Formula  Space group  Case  Theory  Remark  Result
monoclinic zirconium(IV) oxide  P21/c  interstitial N, net spin 0 μB at charge +3 and 1 μB at charge +2  DD-r2SCAN  the host also self-traps holes; such values missed their lab check  classical (Franck-Condon) emission energy for radiative hole capture at charge +2 0.08 eV; vertical photoionisation energy for hole release from charge state +3 2.80 eV
MgO (magnesium monoxide)  -  substitutional Pd on the Mg site, net spin 2 μB at charge 0 and 1 μB at charge -1  hybrid DFT (HSE06)  such energies were too low in their lab check  vertical photoluminescence energy for electron capture at charge 0 0.90 eV; vertical absorption energy for exciting an electron from the defect at charge -1 to the conduction band 3.62 eV; classical (Franck-Condon) emission energy for radiative hole capture at charge -1 2.92 eV; vertical photoionisation energy for hole release from charge state 0 5.64 eV
theta-aluminum(III) oxide  C2/m  substitutional Mg on the Al site, on the Al site with 6 O neighbours at a mean 1.93 Å, net spin 2 μB at charge +1 and 1 μB at charge 0  HISS  such values missed their lab check  vertical photoluminescence energy for electron capture at charge +1 5.42 eV; vertical photoionisation energy for hole release from charge state +1 2.42 eV
4H-carborundum  -  H-Cl pair (H_{i}–Cl_{C}), on the quasi-cubic site of C, net spin 1 μB at charge +1 and 0 μB at charge 0, in a metastable form at charge 0  HISS  depends on the cell's size; such values missed their lab check  vertical photoluminescence energy for electron capture at charge +1 0.15 eV; vertical absorption energy for exciting an electron from the defect at charge 0 to the conduction band 1.16 eV; classical (Franck-Condon) emission energy for radiative hole capture at charge 0 2.52 eV; vertical photoionisation energy for hole release from charge state +1 3.53 eV
rutile (titanium(IV) oxide)  -  Ti vacancy, net spin 2 μB at charge 0 and 1 μB at charge -1  HISS  one charge is never the lowest (negative U); depends on the cell's size; such values missed their lab check  vertical photoluminescence energy for electron capture at charge 0 0.42 eV; vertical absorption energy for exciting an electron from the defect at charge -1 to the conduction band 4.12 eV
monoclinic gallium sesquioxide  -  substitutional Zn on the Ga site, on the Ga site with 4 O neighbours at a mean 1.84 Å, net spin 1 μB at charge 0 and 0 μB at charge -1, in a metastable form at charge -1  HISS  such values missed their lab check  vertical photoluminescence energy for electron capture at charge 0 2.24 eV; vertical absorption energy for exciting an electron from the defect at charge -1 to the conduction band 5.08 eV
baddeleyite-type hafnium(IV) oxide  -  vacancy-Si pair (V_{O}–Si_{Hf}), on the O site with 3 Hf neighbours at a mean 2.08 Å, net spin 1 μB at charge +1 and 0 μB at charge 0, in a metastable form at charge +1  DD-r2SCAN  one charge is never the lowest (negative U); the host also self-traps holes; such values missed their lab check  classical (Franck-Condon) emission energy for radiative hole capture at charge 0 2.40 eV; vertical photoionisation energy for hole release from charge state +1 5.45 eV
cubic yttrium sesquioxide  -  O self-interstitial, net spin 0 μB at charge +2 and 1 μB at charge +1  hybrid DFT (HSE06)  such energies were too low in their lab check  vertical photoluminescence energy for electron capture at charge +2 0.76 eV
Si (elemental silicon)  -  Zn-Sn pair (Zn_{Si}–Sn_{Si}), net spin 0 μB at charge 0 and 1 μB at charge -1  HISS  such values missed their lab check  vertical photoluminescence energy for electron capture at charge 0 0.72 eV; vertical absorption energy for exciting an electron from the defect at charge -1 to the conduction band 0.99 eV; classical (Franck-Condon) emission energy for radiative hole capture at charge -1 0.43 eV; vertical photoionisation energy for hole release from charge state 0 0.70 eV
monoclinic InGaZnO4 (indium gallium zinc oxide)  P2/m  vacancy-W pair (V_{Ga}–W_{In}), with its cations ordered, on the In site with 6 O neighbours at a mean 2.19 Å, net spin 1 μB at charge +1 and 0 μB at charge 0, in a metastable form at charge +1  HISS  the same atoms are lower as another defect; such values missed their lab check  vertical photoluminescence energy for electron capture at charge +1 1.16 eV; vertical absorption energy for exciting an electron from the defect at charge 0 to the conduction band 3.75 eV; classical (Franck-Condon) emission energy for radiative hole capture at charge 0 0.29 eV; vertical photoionisation energy for hole release from charge state +1 2.88 eV
HfZrO4 (hafnium zirconate)  Pc  oxygen divacancy (V_{O}–V_{O}), on the O site with 2 Hf + 1 Zr neighbours at a mean 2.11 Å and the O site with 2 Hf + 2 Zr neighbours at a mean 2.19 Å, net spin 1 μB at charge +3 and 0 μB at charge +2, in a metastable form at charge +3  DFT (r2SCAN)  one charge is never the lowest (negative U); the pair isn't bound at some charges; the host also self-traps holes; such energies were too low in their lab check  classical (Franck-Condon) emission energy for radiative hole capture at charge +2 1.88 eV; vertical photoionisation energy for hole release from charge state +3 3.69 eV
cubic diamond (carbon)  -  substitutional S dopant, net spin 1 μB at charge +1 and 0 μB at charge 0  DD-r2SCAN  such values missed their lab check  vertical photoluminescence energy for electron capture at charge +1 1.07 eV; vertical absorption energy for exciting an electron from the defect at charge 0 to the conduction band 2.16 eV; classical (Franck-Condon) emission energy for radiative hole capture at charge 0 3.42 eV; vertical photoionisation energy for hole release from charge state +1 4.52 eV
GaN (gallium mononitride)  -  N-Fe pair (N_{i}–Fe_{Ga}), net spin 4 μB at charge 0 and 3 μB at charge -1  HISS  such values missed their lab check  vertical photoluminescence energy for electron capture at charge 0 0.78 eV; vertical absorption energy for exciting an electron from the defect at charge -1 to the conduction band 1.82 eV; classical (Franck-Condon) emission energy for radiative hole capture at charge -1 2.24 eV; vertical photoionisation energy for hole release from charge state 0 3.28 eV
beta-trisilicon tetranitride  P63/m  H-Ti pair (H_{i}–Ti_{Si}), net spin 0 μB at charge +1 and 1 μB at charge 0, in a metastable form at charge 0  HISS  such values missed their lab check  vertical photoluminescence energy for electron capture at charge +1 2.84 eV; vertical absorption energy for exciting an electron from the defect at charge 0 to the conduction band 4.61 eV; classical (Franck-Condon) emission energy for radiative hole capture at charge 0 2.02 eV; vertical photoionisation energy for hole release from charge state +1 3.79 eV
zinc-blende GaAs  F-43m  N on As's site next to a vacancy of As, net spin 0 μB at charge +3 and 1 μB at charge +2  DD-r2SCAN  one charge is never the lowest (negative U); such values missed their lab check  vertical photoluminescence energy for electron capture at charge +3 0.79 eV; vertical photoionisation energy for hole release from charge state +3 0.56 eV